First-principles data

SnTi3 (No. 223) was studied in HSE03, where its density of states within about 0.4 eV of the Fermi level equals 1.264 states/eV per atom.

CNbZr (No. 164) (4/4 superlattice) was studied in HSEsol, where its calculated band gap equals 0.00 eV.